hybrid DFT (HSE06) gives Ag in an interstitial position in wurtzite cadmium sulphide (P6_3mc) a minimum Ag–S interatomic distance in charge state +1 of 2.65 Å.